[r2SCAN] ordered In0.4Ga0.2Al0.4P (I-4m2): formation energy from the elements = -0.53 eV/atom
[HSE06] RuSn2 (I4/mcm): formation energy from the elements = -0.20 eV/atom
[MACE-MPA-0 (machine-learned potential)] SrLaAsS (R3m): formation energy from the elements = -1.79 eV/atom
[MACE-MPA-0 (machine-learned potential)] Ti6Nb3NiPd2 (Cmmm): formation energy from the elements = -0.28 eV/atom
[r2SCAN] Ta2Mo3VC3 (P3m1): formation energy from the elements = -0.39 eV/atom
[PET-OMAD-S (machine-learned potential)] Ba2SnS3 (C2/c): formation energy from the elements = -1.55 eV/atom
[AM05] t-LaVO4: formation energy from the elements = -3.09 eV/atom
[HSE06] Cu2ZnZrSe4 (I-4): formation energy from the elements = -0.81 eV/atom
[MS-B86bl] Ti2TaN3 (Immm): formation energy from the elements = -1.36 eV/atom
[HSE06] ZrVAs2 (P63mc) (remark: not the ground state): formation energy from the elements = -1.07 eV/atom
[HSE06] HfZrCSb (P63mc): formation energy from the elements = -0.90 eV/atom
[RPA@r2SCAN] Nb2Pb (I4/mmm): formation energy from the elements = 0.04 eV/atom
[r2SCAN] CoPdSi (F-43m): formation energy from the elements = -0.32 eV/atom
[SOGGA] SrCaPt2Ga2 (P-3m1): formation energy from the elements = -0.75 eV/atom
[r2SCAN+rVV10] Co2NiCu3Sn6 (R-3): formation energy from the elements = -0.02 eV/atom
[vdW-DF-cx] ordered Cd0.25Hg0.375Zn0.375S (P3m1) (remark: doubtful: it includes the strain energy of another functional's geometry): formation energy from the elements = -0.53 eV/atom
[optPBE-vdW] ordered Cs1.5Rb0.5S (P-4m2): formation energy from the elements = -1.18 eV/atom
[HSE06] LaPt3Ga4 (P4/mmm): formation energy from the elements = -0.93 eV/atom
[rVV10] Ir7In (Fm-3m): formation energy from the elements = 0.04 eV/atom
[MACE-MPA-0+D3(BJ) (machine-learned potential)] ordered K0.5Na0.5SrBr3 (R3): formation energy from the elements = -2.22 eV/atom
[optB88-vdW] LaGaSiN (P4/nmm): formation energy from the elements = -0.74 eV/atom
[LAK] TaW5 (P-3m1): formation energy from the elements = -0.06 eV/atom
[rVV10] AlPSeS2 (C2/m): formation energy from the elements = -0.51 eV/atom
[PBEsol] Mo4Rh3Pt (Fmm2): formation energy from the elements = -0.27 eV/atom